orthorhombic Hf0.5Zr0.5O2 MIM capacitor with (111)-oriented TiN electrodes, 5.6 added O atoms per nm² and one Ti replaced by Si, topmost electrode plane facing the oxide at interface 1, 3 N + 3 O ligands, N_s = 6.3×10¹³ cm⁻²; r2SCAN meta-GGA (remark: one site in one model); length of the Si atom's shortest bond, to N: 1.78 Å; Bader charge of the Si atom: 3.12 e
Si, complex formed by a N interstitial and Ge at a substitutional site, charge 0, spin 1/2, about Cs symmetry, nucleus: Ge with 4 Si at 2.41 to 2.49 Å, part of the defect, 3.98 Å from the atom with the most spin; HSE06 hybrid DFT (remark: the isotropic part lacks core polarization); principal ⁷³Ge hyperfine value (smallest in size): -0.01 MHz; principal ⁷³Ge hyperfine value (middle in size): -0.04 MHz; principal ⁷³Ge hyperfine value (largest in size): 0.08 MHz
PF3 on CoSi2(110) with mixed Co/Si termination, slab cell with a surface area of 1.21 nm²; rev-vdW-DF2 (remark: not checked against measurements); mean adsorption energy per adsorbate (negative if bound) (5.8 per nm²): -1.04 eV
SiO2(101) (α-cristobalite, 4.9 single silanols/nm²), band of the O-H stretch of OH bonded to Si (2 modes per cell) at the reacting site before the step O-H* + Hf(NEtMe)4 → O-Hf(NEtMe)3* + HNEtMe, 1.6 nm² per periodic cell; DFT (PBEsol) (remark: such values missed their lab check in r2SCAN+rVV10); harmonic wavenumber (intensity-weighted mean): 3588 cm-1